We ran transition-state theory on rev-vdW-DF2//r²SCAN+rVV10 on the reaction F* + Hf(NEtMe)4 → NEtMe* + HfF(NEtMe)3 (Hf(NEtMe)4 = tetrakis(ethylmethylamido)hafnium) on amorphous HfO2 slab terminated by 6.7 F per nm² (1.19 nm² cell, gas at 10 Pa) (remark: not checked against measurements; one patch of a glass that a learned potential made; the slab has a lower form) and found that its E_A (Arrhenius) for volatile product desorption at 250 °C is 1.46 eV and its 250 °C desorption rate constant of the gaseous product, as log10(k/s⁻¹) is 8.3.